crystal	symmetry	system	theory	remark	result
ErMoO4F	P21/c	hydrogen interstitial defect	r2SCAN with HSE06 band edges	-	zero-phonon line (ZPL) for hole capture at q = 0 3.81 eV; Franck–Condon shift for hole capture at charge 0 1.18 eV; average phonon energy for hole capture in charge state 0 89 meV; lower-bound estimate of the Huang–Rhys parameter S for hole trapping in charge state 0 13.3; crossing-point barrier for nonradiative multiphonon hole capture by the center in charge state 0 1.46 eV; Eem (radiative h⁺ capture, initial charge 0) 2.62 eV
chalcopyrite silver aluminum ditelluride	-	-	r2SCAN+rVV10	-	Al–Te nearest-neighbor distance 2.62 Å; Ag–Te nearest-neighbor distance 2.78 Å
α-Al2O3	R-3c	Si on Al's site next to Zn on Al's site	r²SCAN	some electrons of Si_Al–Zn_Al(-4) may be the host's own; Si_Al–Zn_Al(-4) may not be converged	ε(4-/2-) − Ev 7.37 eV
CuAl0.9Sc0.1O2	P63/mmc	random alloy	r²SCAN	-	formation energy -2.30 eV/atom
columbite-type magnesium metaniobate	-	magnesium-site promethium	HSE06	further charges may be stable	emission FWHM at room temperature for hole capture in charge state 0 0.69 eV
Mg2CdSe3	Cc	Co on Mg's site, site 4a at 0 0.08 0	r2SCAN+rVV10 with HSE06 band edges	-	ZPL (e⁻ capture at q = +1) 2.54 eV; lattice relaxation energy for electron capture by the +1 charge state 0.27 eV; avg. phonon energy (e⁻ capture at q = +1) 28 meV; lower bound on the Huang–Rhys factor S for electron capture in charge state +1 9.8; classical barrier for nonradiative electron capture in the +1 charge state 4.69 eV; luminescence peak if a centre of charge +1 captures an electron radiatively 2.27 eV
indium monophosphide	-	defect pair of a hydrogen interstitial defect and a hydrogen interstitial defect	HSE06	-	ε(0/2+) − Ev 0.20 eV; Ec − ε(0/2+) 1.15 eV
Ce3CI5	P-1	(011) surface, ending in I over I, I, Ce, Ce and CeI	r²SCAN	-	mean in-plane tensile surface stress 0.0 N/m
AgCuAl2Te4	I-4	tellurium-site vacancy, defect formation energy minimized over growth conditions	r2SCAN+rVV10 with HSE06 band edges	-	E_form at the VBM (q = +2) 1.92 eV; E_form at the VBM (q = +1) 2.71 eV; E_form at the VBM (q = 0) 2.14 eV; E_form at the VBM (q = -1) 3.38 eV; E_form at the VBM (q = -2) 5.02 eV; E_form at the VBM (q = -3) 7.52 eV
(102)-oriented GdCuAs2 surface	P4/nmm	CuAs termination above Gd	r²SCAN	-	outward shift δz of outer As atoms with respect to mid-slab 0.00 Å; outward shift δz of outer Cu atoms with respect to mid-slab -0.36 Å
Ag3BiCd2O6	C2/m	silver-site vacancy, 4g site (0, 0.35, 0), chemical potentials set by the decomposition products	r2SCAN with HSE06 band edges	further charges may be stable	midgap formation energy 1.92 eV
MgCdSi2P4	I-4	As on Si's site, site 2d at 0 0.5 0.75, in the growth that favours it most	r2SCAN with HSE06 band edges	-	midgap formation energy 1.09 eV
BaAgTeF	P4/nmm	fluorine-on-tellurium antisite defect, defect formation energy minimized over growth conditions	r2SCAN+rVV10 with HSE06 band edges	further charges may be stable	E_form at the VBM (q = +1) 1.39 eV; E_form at the VBM (q = 0) 2.24 eV; E_form at the VBM (q = -1) 2.94 eV; E_form at the VBM (q = -2) 5.45 eV; E_form at the VBM (q = -3) 8.13 eV
Na3BP2	P21/c	-	r2SCAN with HSE06 band edges	-	p-type doping limit above the VBM 0.88 eV; n-type pinning energy below the conduction band minimum 0.33 eV
Pb9O4Br10	P4/n	(100) surface, ending in Pb over Br, from the bulk band edges	HSE06	-	electron affinity (EA) 3.18 eV
(100)-oriented HfNi5 surface	F-43m	Ni termination above 2 Ni	r²SCAN	-	vacuum work function 4.68 eV